At the r2SCAN meta-GGA level, an O atom (bonded to 3 Ga and 1 Zn; 3.51 Å from the defect) at interstitial H (charge +1; as a hydroxyl; nearest metals Ga at 2.4 Å, Zn at 2.5 Å, Ga at 2.6 Å, Ga at 3.0 Å and Ga at 3.1 Å) in amorphous Ga-Zn oxide (Ga:Zn = 2:1) (remark: such values missed their lab check; a learned potential made the glass) shows a quadrupole coupling C_Q of ¹⁷O of 2.14 MHz and a field-gradient asymmetry η of 0.51.

According to LAK on r2SCAN geometries, an O atom (bonded to 1 In and 2 Ga; to 1 In, 1 Ga and 1 Zn without the defect; 2.75 Å from the defect) at an O vacancy with one H 2.5 Å away (charge -1; as H on metal; the missing O was bonded to 1 In and 2 Zn; the metals nearest to the vacant site are Zn at 1.2 Å, In at 1.9 Å, Zn at 2.8 Å, Ga at 3.1 Å and Ga at 3.4 Å) in amorphous InGaZnO4 of low density (5.24 g/cm³) (remark: such values missed their lab check; a learned potential made the glass; metals trap two of the electrons, and in HSE06 such forms are almost never as stable as charge +1) has a quadrupole coupling C_Q of ¹⁷O of 3.56 MHz.

According to r2SCAN meta-GGA, an O atom (bonded to 2 In and 1 Zn; 3.76 Å from the defect) at an O vacancy (charge 0; the missing O was bonded to 3 In and 1 Zn; nearest metals Zn at 1.6 Å, In at 2.1 Å, In at 2.3 Å, In at 2.8 Å and In at 2.9 Å) in amorphous 5:1:6 indium-gallium-zinc oxide (remark: such values missed their lab check; a learned potential made the glass) has a quadrupole coupling C_Q of ¹⁷O of 5.42 MHz and a field-gradient asymmetry η of 0.25.

At the r2SCAN meta-GGA level, an O atom (bonded to 2 In and 2 Zn at 1.93 to 2.29 Å) (the higher in coupling of 2 such) in amorphous 3:2:1 indium-gallium-zinc oxide (defect-free, quenched sample 7) (remark: such values missed their lab check; a learned potential made the glass) shows a quadrupole coupling C_Q of ¹⁷O of 2.34 MHz and a field-gradient asymmetry η of 0.85.

According to HSE06 on r2SCAN geometries, an O atom (bonded to 3 Ga; 3.32 Å from the defect) at an O vacancy (charge 0; the missing O was bonded to 3 Ga; nearest metals Ga at 1.3 Å, Ga at 1.4 Å, Ga at 3.0 Å, Ga at 3.2 Å and Ga at 3.5 Å) in amorphous gallium zinc oxide with an atomic Ga:Zn ratio of 5:1 (remark: such values missed their lab check; a learned potential made the glass; includes a lasting rearrangement of the glass) has a quadrupole coupling C_Q of ¹⁷O of 5.00 MHz.

According to r2SCAN meta-GGA, an O atom (bonded to 3 In and 1 Zn; 3.12 Å from the defect) at an O vacancy (charge +2; the missing O was bonded to 2 In and 2 Zn; nearest metals In at 2.4 Å, In at 2.5 Å, Zn at 2.5 Å, Zn at 2.9 Å and Zn at 2.9 Å) in amorphous In-Zn oxide (In:Zn = 1:3) (remark: such values missed their lab check; a learned potential made the glass) has a quadrupole coupling C_Q of ¹⁷O of -4.75 MHz and a field-gradient asymmetry η of 0.88.

At the r2SCAN meta-GGA level, an O atom (bonded to 2 In and 1 Ga; 2.83 Å from the defect) at an O vacancy with one H 4.3 Å away (charge -1; as H on metal; the missing O was bonded to 1 In and 2 Ga; the metals nearest to the vacant site are Ga at 1.6 Å, Ga at 1.7 Å, In at 1.8 Å, Ga at 2.7 Å and Ga at 4.2 Å) in amorphous indium gallium oxide with an atomic In:Ga ratio of 1:1 (remark: such values missed their lab check; a learned potential made the glass; metals trap two of the electrons, and in HSE06 such forms are almost never as stable as charge +1) shows a quadrupole coupling C_Q of ¹⁷O of 4.49 MHz and a field-gradient asymmetry η of 0.54.

According to r2SCAN meta-GGA, an O atom (bonded to 2 In and 2 Zn; 4.00 Å from the defect) at interstitial H (charge -1; as a hydroxyl; nearest metals Zn at 2.3 Å, Zn at 2.5 Å, In at 2.6 Å, In at 2.6 Å and In at 2.8 Å) in amorphous indium zinc oxide with an atomic In:Zn ratio of 1:2 (remark: such values missed their lab check; a learned potential made the glass; it may ionize in a larger cell; metals trap two of the electrons, and in HSE06 such forms are almost never as stable as charge +1; includes a lasting rearrangement of the glass; the sign means little, as η is near 1) has a quadrupole coupling C_Q of ¹⁷O of -1.97 MHz and a field-gradient asymmetry η of 0.92.

According to r2SCAN meta-GGA, an O atom (bonded to 3 Ga; 3.05 Å from the defect) at interstitial H (charge +1; as a hydroxyl; nearest metals Ga at 2.4 Å, Ga at 2.5 Å, Ga at 3.0 Å, Ga at 3.1 Å and Ga at 3.2 Å) in am-Ga₂O₃ (remark: such values missed their lab check; a learned potential made the glass) has a quadrupole coupling C_Q of ¹⁷O of 5.92 MHz and a field-gradient asymmetry η of 0.42.

According to r2SCAN meta-GGA, an O atom (bonded to 1 Ga and 2 Zn at 1.79 to 1.97 Å) in amorphous gallium zinc oxide with an atomic Ga:Zn ratio of 1:1 (defect-free, quenched sample 6) (remark: such values missed their lab check; a learned potential made the glass) has a quadrupole coupling C_Q of ¹⁷O of 5.83 MHz and a field-gradient asymmetry η of 0.75.

According to LAK on r2SCAN geometries, an O atom (neighbours Ga at 1.85 Å (which has 4 O), In at 2.24 Å (5 O), In at 2.34 Å (5 O), In at 2.54 Å (6 O); 2.3 Å from the defect) at an O vacancy holding one H (charge +1; as H on metal; the missing O was bonded to 2 In and 2 Ga; nearest metals Ga at 1.8 Å, In at 2.2 Å, Ga at 2.3 Å, In at 2.4 Å and Ga at 3.4 Å) in amorphous indium gallium oxide with an atomic In:Ga ratio of 2:1 (remark: such values missed their lab check; a learned potential made the glass; the structure isn't a minimum in HSE06) has a quadrupole coupling C_Q of ¹⁷O of -3.09 MHz and a field-gradient asymmetry η of 0.74.

At the r2SCAN meta-GGA level, an O atom (bonded to 1 In, 1 Ga and 1 Zn at 1.84 to 2.08 Å) in amorphous 1:4:1 indium-gallium-zinc oxide (defect-free, quenched sample 6) (remark: such values missed their lab check; a learned potential made the glass) shows a quadrupole coupling C_Q of ¹⁷O of 4.64 MHz and a field-gradient asymmetry η of 0.69.

According to LAK on r2SCAN geometries, an O atom (bonded to 3 In; 3.63 Å from the defect) at an O vacancy holding two H (charge +2; as one H on metal and a hydroxyl; the missing O was bonded to 3 In and 1 Ga; nearest metals In at 2.1 Å, Ga at 2.2 Å, In at 2.2 Å, In at 2.5 Å and In at 3.4 Å) in amorphous In-Ga oxide (In:Ga = 3:1) (remark: such values missed their lab check; a learned potential made the glass) has a quadrupole coupling C_Q of ¹⁷O of 4.01 MHz.

At the HSE06 on r2SCAN geometries level, an O atom (bonded to 1 Ga and 3 Zn; 3.35 Å from the defect) at interstitial H (charge -1; as a hydroxyl; nearest metals Zn at 2.4 Å, Zn at 2.6 Å, Zn at 2.7 Å, Zn at 2.7 Å and Zn at 2.7 Å) in amorphous gallium zinc oxide with an atomic Ga:Zn ratio of 1:5 (remark: such values missed their lab check; a learned potential made the glass; metals trap two of the electrons, and in HSE06 such forms are almost never as stable as charge +1; includes a lasting rearrangement of the glass; the sign means little, as η is near 1) shows a quadrupole coupling C_Q of ¹⁷O of -1.95 MHz.

According to LAK on r2SCAN geometries, an O atom (bonded to 1 Ga and 2 Zn; 3.08 Å from the defect) at interstitial H (charge +1; as a hydroxyl; nearest metals Zn at 2.4 Å, Zn at 2.5 Å, Zn at 2.5 Å, Zn at 2.7 Å and In at 3.2 Å) in amorphous 1:1:4 indium-gallium-zinc oxide (remark: such values missed their lab check; a learned potential made the glass) has a quadrupole coupling C_Q of ¹⁷O of 3.83 MHz.

At the r2SCAN meta-GGA level, an O atom (bonded to 1 In, 1 Ga and 2 Zn; 3.43 Å from the defect) at interstitial H (charge -1; as a hydroxyl; nearest metals Zn at 2.5 Å, Zn at 2.5 Å, Zn at 2.7 Å, Ga at 2.8 Å and In at 3.1 Å) in amorphous In-Ga-Zn oxide (In:Ga:Zn = 1:1:2) (remark: such values missed their lab check; a learned potential made the glass; it may ionize in a larger cell; metals trap two of the electrons, and in HSE06 such forms are almost never as stable as charge +1; includes a lasting rearrangement of the glass) shows a quadrupole coupling C_Q of ¹⁷O of 2.74 MHz and a field-gradient asymmetry η of 0.31.

At the r2SCAN meta-GGA level, an O atom (bonded to 2 In and 2 Ga; 3.68 Å from the defect) at interstitial H (charge +1; as a hydroxyl; nearest metals Ga at 2.4 Å, In at 2.6 Å, Ga at 3.1 Å, Ga at 3.2 Å and In at 3.2 Å) in amorphous In-Ga oxide (In:Ga = 1:2) (remark: such values missed their lab check; a learned potential made the glass; includes a lasting rearrangement of the glass) shows a quadrupole coupling C_Q of ¹⁷O of -2.31 MHz and a field-gradient asymmetry η of 0.41.

At the r2SCAN meta-GGA level, an O atom (bonded to 1 In and 3 Zn; 3.59 Å from the defect) at an O vacancy holding one H (charge -1; as H on metal; the missing O was bonded to 2 In and 2 Zn; nearest metals Zn at 1.8 Å, Zn at 2.0 Å, In at 2.3 Å, In at 2.7 Å and Zn at 3.4 Å) in amorphous indium zinc oxide with an atomic In:Zn ratio of 1:5 (remark: such values missed their lab check; a learned potential made the glass; it may ionize in a larger cell; metals trap two of the electrons, and in HSE06 such forms are almost never as stable as charge +1) shows a quadrupole coupling C_Q of ¹⁷O of 2.71 MHz and a field-gradient asymmetry η of 0.53.

At the LAK on r2SCAN geometries level, an O atom (bonded to 3 In; 3.11 Å from the defect) at interstitial H (charge -1; as H on metal; nearest metals Zn at 1.7 Å, Zn at 2.0 Å, In at 2.4 Å, In at 2.8 Å and Ga at 3.6 Å) in amorphous 2:3:1 indium-gallium-zinc oxide (remark: such values missed their lab check; a learned potential made the glass; usually not the lowest form at this charge; includes a lasting rearrangement of the glass) shows a quadrupole coupling C_Q of ¹⁷O of 3.73 MHz.

At the HSE06 on r2SCAN geometries level, an O atom (of a hydroxyl; neighbours Zn at 2.05 Å (which has 5 O), Zn at 2.06 Å (5 O), In at 2.21 Å (6 O); H at 0.985 Å; 0.98 Å from the defect) at interstitial H (charge -1; as a hydroxyl; nearest metals In at 2.3 Å, In at 2.5 Å, Zn at 2.5 Å, Zn at 2.6 Å and Zn at 2.7 Å) in amorphous 2:1:3 indium-gallium-zinc oxide (remark: such values missed their lab check; a learned potential made the glass; metals trap two of the electrons, and in HSE06 such forms are almost never as stable as charge +1) shows a quadrupole coupling C_Q of ¹⁷O of -5.40 MHz and a field-gradient asymmetry η of 0.17.

At the LAK on r2SCAN geometries level, an O atom (bonded to 1 Ga and 2 Zn; 2.71 Å from the defect) at an O vacancy holding one H (charge +1; as H on metal; the missing O was bonded to 1 Ga and 3 Zn; nearest metals Ga at 1.7 Å, Zn at 2.2 Å, Zn at 2.3 Å, Zn at 2.6 Å and Zn at 3.4 Å) in amorphous gallium zinc oxide with an atomic Ga:Zn ratio of 1:2 (remark: such values missed their lab check; a learned potential made the glass) shows a quadrupole coupling C_Q of ¹⁷O of 3.89 MHz.

According to r2SCAN meta-GGA, an O atom (bonded to 2 Ga and 1 Zn; 3.02 Å from the defect) at an O vacancy holding one H (charge -1; as H on metal; the missing O was bonded to 1 In, 1 Ga and 1 Zn; nearest metals Ga at 1.8 Å, Zn at 2.1 Å, In at 2.6 Å, Zn at 3.0 Å and Ga at 3.2 Å) in amorphous 1:2:1 indium-gallium-zinc oxide (remark: such values missed their lab check; a learned potential made the glass; it may ionize in a larger cell; metals trap two of the electrons, and in HSE06 such forms are almost never as stable as charge +1) has a quadrupole coupling C_Q of ¹⁷O of -4.68 MHz and a field-gradient asymmetry η of 0.84.

According to HSE06 on r2SCAN geometries, an O atom (bonded to 1 In and 2 Ga; 3.54 Å from the defect) at interstitial H (charge -1; as a hydroxyl; nearest metals Ga at 2.5 Å, In at 2.7 Å, Ga at 2.7 Å, Ga at 2.9 Å and Ga at 2.9 Å) in amorphous indium gallium oxide with an atomic In:Ga ratio of 1:5 (remark: such values missed their lab check; a learned potential made the glass; metals trap two of the electrons, and in HSE06 such forms are almost never as stable as charge +1) has a quadrupole coupling C_Q of ¹⁷O of 5.99 MHz.

According to r2SCAN meta-GGA, an O atom (bonded to 4 Zn; 3.15 Å from the defect) at interstitial H (charge +1; as a hydroxyl; nearest metals Zn at 2.3 Å, Zn at 2.4 Å, Zn at 2.5 Å, Zn at 2.6 Å and In at 2.8 Å) in amorphous 1:3:6 indium-gallium-zinc oxide (remark: such values missed their lab check; a learned potential made the glass; includes a lasting rearrangement of the glass) has a quadrupole coupling C_Q of ¹⁷O of -1.94 MHz and a field-gradient asymmetry η of 0.58.

According to HSE06 on r2SCAN geometries, an O atom (bonded to 3 In; 3.10 Å from the defect) at an O vacancy (charge +2; the missing O was bonded to 3 In; nearest metals In at 2.5 Å, In at 2.6 Å, In at 2.6 Å, In at 3.4 Å and In at 3.4 Å) in amorphous In-Zn oxide (In:Zn = 5:1) (remark: such values missed their lab check; a learned potential made the glass) has a quadrupole coupling C_Q of ¹⁷O of 6.25 MHz.

At the HSE06 on r2SCAN geometries level, an O atom (bonded to 1 In, 1 Ga and 2 Zn; to 1 In, 1 Ga and 1 Zn without the defect; 2.65 Å from the defect) at an O vacancy with one H 2.2 Å away (charge -1; as H on metal; the missing O was bonded to 1 In and 2 Ga; the metals nearest to the vacant site are Ga at 1.0 Å, Ga at 1.8 Å, In at 2.7 Å, In at 3.0 Å and Zn at 3.4 Å) in amorphous 2:1:1 indium-gallium-zinc oxide (remark: such values missed their lab check; a learned potential made the glass; metals trap two of the electrons, and in HSE06 such forms are almost never as stable as charge +1) shows a quadrupole coupling C_Q of ¹⁷O of 2.75 MHz.

At the LAK on r2SCAN geometries level, an O atom (bonded to 3 In and 1 Zn; to 2 In and 1 Zn without the defect; 2.95 Å from the defect) at interstitial H (charge -1; as H on metal; nearest metals In at 1.8 Å, In at 1.9 Å, In at 3.0 Å, In at 3.4 Å and Zn at 3.7 Å) in amorphous indium zinc oxide with an atomic In:Zn ratio of 2:1 (remark: such values missed their lab check; a learned potential made the glass; usually not the lowest form at this charge; includes a lasting rearrangement of the glass) shows a quadrupole coupling C_Q of ¹⁷O of -2.06 MHz.

At the r2SCAN meta-GGA level, an O atom (bonded to 2 In, 1 Ga and 1 Zn; 3.95 Å from the defect) at interstitial H (charge +1; as a hydroxyl; nearest metals In at 2.6 Å, In at 2.7 Å, In at 2.7 Å, In at 3.0 Å and In at 3.1 Å) in amorphous 4:1:1 indium-gallium-zinc oxide (remark: such values missed their lab check; a learned potential made the glass) shows a quadrupole coupling C_Q of ¹⁷O of 3.94 MHz and a field-gradient asymmetry η of 0.53.

According to LAK on r2SCAN geometries, an O atom (bonded to 2 In and 1 Ga; 3.09 Å from the defect) at an O vacancy (charge +2; the missing O was bonded to 1 In, 1 Ga and 1 Zn; nearest metals Zn at 2.7 Å, Zn at 2.7 Å, Ga at 2.8 Å, In at 3.1 Å and Ga at 3.6 Å) in amorphous 2:1:2 indium-gallium-zinc oxide (remark: such values missed their lab check; a learned potential made the glass; includes a lasting rearrangement of the glass; the sign means little, as η is near 1) has a quadrupole coupling C_Q of ¹⁷O of -5.51 MHz.